Computed values

At the harmonic transition-state theory on RPBE//rev-vdW-DF2 level, the reaction MoH2(cyclo[CCHCHCHCH])(Cp)* → MoH2(Cp)* + cyclo[CCHCHCHCH]* on Si-terminated tetragonal MoSi2(112) (remark: the barrier may be far too high, as the path may not begin at the reactant's lowest pose; an earlier saddle may be higher; no saddle, and the path may rise further) shows a log10(kf/s⁻¹) at 200 °C of 4.6, a log10(kf/s⁻¹) at 300 °C of 6.3, a log10(kf/s⁻¹) at 400 °C of 7.4 and a log10(k_rev/s⁻¹) at 300 °C, per site at unit coverages of 2.0. At the r²SCAN+rVV10 level, HCl on partially silylated alpha-cristobalite SiO2(101) with 2.4 OSiMe3 and 2.4 OH per nm² (molecular adsorption, coverage 0.61 nm⁻²) (remark: distant slab atoms move, so it may depend on the cell's size; one of several forms of this termination) shows an E_def(surface) of 0.12 eV, a molecular deformation energy on adsorption of 0.02 eV, a ΔE_int of the deformed adsorbate and slab of -0.63 eV, a non-local dispersion part of the adsorption energy of -0.16 eV, a zero-point energy change upon adsorption (ΔZPE) of 0.06 eV and a highest harmonic wavenumber of the adsorbate of 2422 cm⁻¹. At the B2GP-PLYP-D3(BJ)//ωB97X-D3(BJ) level, gaseous ZnClI (name: chloroiodozinc) (remark: not checked against measurements) shows an adiabatic ionization energy (AIE) of 9.92 eV and an electron affinity E(optimized neutral) − E(optimized anion) of 1.20 eV. At the harmonic transition-state theory on optB88-vdW//rev-vdW-DF2 level, the formation of surface-bound Al(CH3) and acac fragments from Al(acac)(CH3) adsorbed on the Al/Co-terminated (110) facet of CoAl (acac: acetylacetonate) (remark: the same calculation in rev-vdW-DF2 missed its lab check on barriers; the program warned about an electronic state; the saddle has no imaginary mode on a rigid slab; DFT didn't follow the whole path) shows a log10(kf/s⁻¹) at 200 °C of 4.1, a log10(kf/s⁻¹) at 300 °C of 5.8 and a log10(kf/s⁻¹) at 400 °C of 7.0. At the transition-state theory on optB88-vdW//r²SCAN+rVV10 level, tetrakis(dimethylamido)hafnium adsorbed on a full inhibitor layer of 1,2,4-triazole (bound by triazole → C2H3N3*; 2.7 per nm²) on bare W(110) (1.48 nm² cell, gas at 10 Pa) (remark: not checked against measurements; with estimated vibrations) shows a log10 θeq of the intact molecule at 250 °C, neglecting reactions of -4.3. According to r²SCAN with a full core hole, an O atom (of a hydroxyl; neighbours In at 2.22 Å (which has 6 O), In at 2.29 Å (6 O), In at 2.36 Å (7 O); H at 0.971 Å; 0.97 Å from the defect) at interstitial H (charge +1; as a hydroxyl; nearest metals In at 2.7 Å, Ga at 2.7 Å, In at 2.8 Å, In at 2.8 Å and Ga at 3.2 Å) in amorphous multicomponent oxide with In, Ga and Zn cations in a mole ratio of 4:2:3 (remark: such values missed their lab check; a learned potential made the glass) has an O K-edge NEXAFS onset shift referenced to the same atom without the defect of 2.13 eV and an O K-edge XANES centroid shift (same atom, with defect minus without) of 0.93 eV. According to r²SCAN+rVV10, one Au atom on free-standing monolayer h-BN with a 21.8° tilt boundary of pentagons and heptagons, with B-B bonds (where it lands from above, in a periodic sheet of 96 atoms) (remark: the cell has a second, opposite boundary) has a top filled electronic level, measured from the vacuum level on the side where the atom sits of -5.02 eV and an E_LUMO − E_vac (atom side) of -3.69 eV. At the DFT (PBEsol) level, F incorporated on the C sublattice (F_C) in cubic tantalum monocarbide (remark: not checked against measurements) shows a one third of the trace of the isotropic elastic dipole tensor, Tr(P)/3 (positive if the defect expands the lattice) of 10.5 eV. According to HSE06-D3(BJ)//r²SCAN+rVV10, the reaction OH* + BuPO3H2 → O2P(OH)Bu* + H2O (BuPO3H2 = butylphosphonic acid) on amorphous WO3 slab with a surface OH density of 4.1 per nm², modeling the native oxide on tungsten (1.46 nm² supercell) (remark: not checked against measurements; one patch of a glass that a learned potential made) has an overall reaction energy, separated reactants to separated products of -1.42 eV. At the PW6B95-D3(BJ)//ωB97X-D3(BJ) level, an intermediate in the mechanism of Rh(SiH3)(CO)2 + SiH3CH2CHCH2 formation from Rh(CH2CHCH2)(CO)2 + Si2H6 by vapor-phase silylation (singlet spin state, its reacting bonds limited to the old rhodium–carbon and the new rhodium–silicon) (remark: not checked against measurements) shows an enthalpy change from the free reactants at 298 K of -53.5 kJ/mol. According to RPBE, a single Mo adatom on Cu(111) with both in-plane lattice constants reduced by 1.5% (remark: the same calculation in r2SCAN+rVV10 missed its lab check on metal adatoms) has an adatom binding energy relative to the free atom (negative = bound) of -1.993 eV. According to DFT (r2SCAN), an O atom (bonded to 1 In and 3 Zn; 3.70 Å from the defect) at interstitial H (charge +1; as a hydroxyl; nearest metals Zn at 2.4 Å, Zn at 2.4 Å, Zn at 2.5 Å, Zn at 2.7 Å and Zn at 2.8 Å) in amorphous multicomponent oxide with In, Ga and Zn cations in a mole ratio of 1:1:4 (remark: not checked against measurements; a learned potential made the glass; without the cell's charged background, about 0.2 eV higher per unit of positive charge; with the core hole its sign may differ) has an initial-state O 1s core-level binding energy shift relative to the O average in the defect-free film of 0.17 eV and an initial-state O 1s core-level binding energy shift relative to the same atom in the defect-free structure of -0.01 eV. At the ωB97X-D3(BJ) level, gaseous WClBr2 (name: dibromochlorotungsten) shows a net atomic charge of tungsten in the Hirshfeld scheme of 0.36 e, a net atomic charge of chlorine in the Hirshfeld scheme of -0.13 e, a charge on each bromine atom by Hirshfeld partitioning of -0.11 e, a Hirshfeld spin population ρ_spin(W) of 2.66, a Hirshfeld spin population ρ_spin(Cl) of 0.12 and a Hirshfeld spin on each Br of 0.11. At the HSE06 on r²SCAN geometries level, an O atom (bonded to 4 In at 2.13 to 2.37 Å) in amorphous multicomponent oxide with In, Ga and Zn cations in a mole ratio of 4:1:1 (defect-free quenched configuration #2) (remark: such values missed their lab check; a learned potential made the glass) shows a ¹⁷O QCC (C_Q) of -2.72 MHz. At the PBEsol on r²SCAN geometries level, the coherent (111) twin boundary with cations at the boundary plane in cubic lead(II) telluride (PbTe) in Fm-3m, No. 225 (remark: not checked against measurements) shows a fault energy per unit area of 188 mJ/m². At the optB88-vdW//r²SCAN+rVV10 level, an inhibitor layer of bis(dimethylamino)dimethylsilane (bound by SiMe2(NMe2)2 → SiC4H12N* + C2H6N*) on clean TiSi2(001) with the C54 structure (1.57 nm² supercell) (remark: r2SCAN+rVV10 missed its lab check on layers' densities and losses; the slab has a lower form) shows a saturation coverage, until sites run out or further molecules gain over 0.6 eV less than the first of 1.3 molecules per nm².